1. CS2Y3 (C2/m): r²SCAN bulk modulus K 105 GPa
2. Cu-Ga-Al compound Cu8Ga2Al (C2/m): r²SCAN bulk modulus K 146 GPa
3. K2CuAs (potassium copper arsenide) (Cmcm): r2SCAN+rVV10 bulk modulus K 25 GPa
4. LiSrGe2 (Pnma): r²SCAN bulk modulus K 43 GPa
5. Ta-Nb-Ru compound Ta3Nb4Ru (P4/mmm): r²SCAN bulk modulus K 205 GPa
6. Zr-Co-Zn compound Zr3Co2Zn (P4/mmm): r²SCAN bulk modulus K 126 GPa
7. Eu2H3Cl (P-3m1): r²SCAN bulk modulus K 44 GPa
8. Ag4Sn2Te5 (R-3m): r2SCAN+rVV10 bulk modulus K 49 GPa
9. ZrRhGe (zirconium rhodium germanide) (Pnma): r²SCAN bulk modulus K 178 GPa
10. Ta4GaC3 (P63/mmc): r²SCAN bulk modulus K 254 GPa
11. FeCuSb (P4/nmm): r²SCAN bulk modulus K 106 GPa
12. RbKAgBi (Amm2): r2SCAN+rVV10 bulk modulus K 18 GPa
13. langbeinite-type Be3Ca2Cs2F12: r²SCAN bulk modulus K 30 GPa
14. Al2GeLa6S14 (P3): r²SCAN bulk modulus K 61 GPa
15. NiSe (nickel selenide) (R-3m): r2SCAN+rVV10 bulk modulus K 46 GPa
16. Ta-Nb-W-Mo compound TaNbW4Mo2 (P-4m2): r²SCAN bulk modulus K 276 GPa